## Hf in place of Zr at the head-to-tail 90° domain wall on (011) in polar orthorhombic (Pca21) Hf0.5Zr0.5O2, a twin that exchanges b and c, by the operation (a,c,b), cations ordered in planes that alternate along a, charge 0, defect at (0.5, 0.5, 0) of the non-polar parent's cell, one defect per 75 Å² of wall
r2SCAN+rVV10 results
shortest bond of Hf (at its best place at the wall): 2.03 Å
Bader charge of Hf (at its best place at the wall): 2.73 e
shortest bond of Hf (in its preferred domain): 2.04 Å
Bader charge of Hf (in its preferred domain): 2.73 e